Computed values

the reaction SiBr3* → SiBr2* + Br* on Si-terminated TiSi(210) (axes b < c < a) by rev-vdW-DF2 => Si-Br distance in the transition state (breaking bond) 3.01 Å, magnitude of the transition state's imaginary frequency (rigid slab) 74 cm-1, net Bader charge on the adsorbate in the transition state -0.84 e, zero-point correction to the forward barrier -0.01 eV
splitting of chemisorbed SiBr$_2$Cl into adsorbed SiBrCl and a bromine adatom on Si-terminated C54-type TiSi$_2$(111) by rev-vdW-DF2 => Si-Br distance in the transition state (breaking bond) 3.08 Å, magnitude of the transition state's imaginary frequency (rigid slab) 32 cm-1, net Bader charge on the adsorbate in the transition state -0.74 e, zero-point correction to the forward barrier -0.01 eV
the reaction SiBr3* → SiBr2* + Br* on Si-terminated Mo3Si(110) by rev-vdW-DF2 => Si-Br distance in the transition state (breaking bond) 3.12 Å, magnitude of the transition state's imaginary frequency (rigid slab) 74 cm-1, net Bader charge on the adsorbate in the transition state -0.58 e, zero-point correction to the forward barrier -0.01 eV
decomposition of adsorbed SiBrCl$_2$ to adsorbed SiCl$_2$ and adsorbed Br on the silicon-terminated (10$\bar{1}$1) face of hexagonal MoSi$_2$ by rev-vdW-DF2 (remark: the surface itself rearranges) => Si-Br distance in the transition state (breaking bond) 2.91 Å, magnitude of the transition state's imaginary frequency (rigid slab) 121 cm-1, net Bader charge on the adsorbate in the transition state -0.59 e, zero-point correction to the forward barrier -0.02 eV